Simulation summary

Task: estimate the r²SCAN result for Fe4PdCo2 (space group I4mm, No. 107).
Answer: density of states within about 0.2 eV of the Fermi level 0.512 states/eV per atom, spin polarisation near the Fermi level -52.79 % and largest spin moment on one atom 3.123 μB